Calculated properties

[DFT-r2SCAN] KICl2 in #38: formation energy = -1.2 eV/atom